First-principles data

| compound | space group | system | functional | remark | result | expt. |
|---|---|---|---|---|---|---|
| α-cristobalite GeO2 | P41212 | - | HSE06@PBE | - | calculated band gap 5.4 eV | GeO2 (rutile, P42/mnm): band gap = 4.6 eV |
| Ta2Nb3N5 | Amm2 | - | PET-MAD-S 1.6 (machine-learned potential) | - | K0 268 GPa | - |
| corundum-type indium oxide | - | - | DFT (PBE) | - | calculated maximum bandgap in the neighbourhood of the Fermi energy 0.949 eV; calculated ε(lowest unoccupied) − ε(highest occupied) 0.949 eV | optical gap = 3.7 eV (corundum (α)) |
| petříčekite (copper diselenide) | - | (0 0 1) slab, 9.5 Å film | PBE+D3(BJ) | - | WF 5.1 eV | - |
| Hf5ZrN6 | P-3m1 | neutral Zr-on-Hf antisite (site 2 of 3), 36-atom cell | DFT (r2SCAN) | - | D(E) averaged from about 0.4 eV below to about 0.4 eV above EF 0.298 states/eV per atom | - |
| molybdenum mononitride (10-10) surface | P63/mmc | 9.9 Å film | DFT (PBE) | - | γ_surf 1.9 J/m2 | - |
| alpha-silver(II) fluoride | Pbca | sheet, 1 layer | PBE+D3 | - | D(E) averaged from about 0.2 eV below to about 0.2 eV above EF 0.852 states/eV per atom | - |
| Ni3Sn4 | C2/m | - | DFT (PBEsol) | - | shortest interatomic distance d_min 2.517 angstrom | - |
| lithium gallate (1 0 0) surface | Pna21 | 5.4 Å film | DFT-LDA | - | ionization potential (IP) 6.3 eV | - |
| Cs2LiSbIBr5 | Cm | - | PET-OMat-S (machine-learned potential) | - | formation energy -1.4 eV per atom | - |
| Zr2S2SeTe | P3m1 | neutral Se on the Te site, 24-atom cell, from the pure elements | SevenNet-0 (machine-learned potential) | doubtful: it includes the strain energy of another functional's geometry | defect formation enthalpy ΔHf -0.6 eV | - |
| TaMo (0 1 0) surface | Cmmm | 7.0 Å film | DFT-LDA | - | D(E) averaged from about 0.2 eV below to about 0.2 eV above EF 1.030 states/eV per atom | - |
| dicalcium nitride | - | (11-20) film, about 9 Å thick | DFT (PBE) | - | D(E) averaged from about 0.2 eV below to about 0.2 eV above EF 0.337 states/eV per atom | - |
| HfNb2CN2 | P-3m1 | neutral Hf vacancy, 24-atom cell | DFT (PBEsol) | - | average outward relaxation of the first-neighbor shell around the defect 0.076 angstrom; maximum displacement of a host atom from its unrelaxed position 0.099 angstrom | - |
| BiScInSbTe6 | - | sheet | hybrid DFT (HSE06) | doubtful | conduction band minimum below the vacuum level 4.8 eV | - |
| NaO3Br | P213 | (001) surface, 13.3 Å film | DFT (PBEsol) | - | ionization potential (IP) 6.8 eV | - |
| Th2SiGe | Pmc21 | - | DFT (r2SCAN) | - | lattice constant a 4.275 angstrom; lattice constant b 5.944 angstrom; c lattice constant 7.917 angstrom; mass per unit volume 9.323 g/cm³; mean nearest-neighbor separation 2.938 angstrom; shortest interatomic distance d_min 2.815 angstrom | - |
| 2H-ScCuO2 | P63/mmc | P atom occupying an O lattice site, 6.25% P | DFT (PBE) | - | calculated maximum bandgap in the neighbourhood of the Fermi energy 1.467 eV; calculated ε(lowest unoccupied) − ε(highest occupied) 0.000 eV | undoped ScCuO2 (phase not stated): optical gap = 3.3 eV |
| RuNiGe2 | P21/m | - | PET-OMat-S (machine-learned potential) | without LO-TO splitting | top zone-centre optical mode 264 cm⁻¹ | - |
| Nb2CS2 | R-3m | Ta substituting for Nb, 25% Ta | DFT (PBE) | - | D(E) averaged from about 0.4 eV below to about 0.4 eV above EF 0.282 states/eV per atom | - |
| WMoO6 | P4cc | P atom occupying an O lattice site (next to 1 W), 1 in 24 | rSCAN | doubtful: it includes the strain energy of another functional's geometry | substitution energy 5.8 eV | - |
| S-phase MgCuAl2 (0 1 0) surface | - | 4.6 Å film | PBE+D4 | doubtful: it includes the strain energy of another functional's geometry | γ_surf 1.3 J/m2 | - |
| HfGe3O8 | C2/m | - | WC | - | calculated band gap 2.0 eV | - |
| ε-FeSi-type nickel monosilicide (0 0 1) surface | - | 6.7 Å film | WC | - | WF 4.6 eV | NiSi (Pnma): work function = 4.82 eV |